HISS gives a near-interfacial O_i defect in the SiO2-on-4H-SiC(11-20) structure (z = 0.8 Å into a-SiO2 (z = 0 at interface 1), nearest bonded atoms 2 Si at q = 0 and 2 Si at q = -2) (remark: one site in one model; shallow levels aren't counted; includes a wider rearrangement of the stack; the defect moves or rebonds away from this site; its depth differs with its charge) a stable charge state at the VBM of 4H-SiC of 0.00 e and a stable charge state at the CBM of 4H-SiC of -2 e.